Simulation summary

Calculations on B on the Si sublattice at the (131) twin in C54 TiSi2 (1.37 solute atoms per nm², with a the shortest axis and c the longest) with r²SCAN yield a shortest B-Si distance of 2.05 Å, a shortest B-Ti distance of 2.40 Å, a Bader charge of the B solute of -1.67 e and an expansion normal to the boundary, relative to the clean one of -0.07 Å.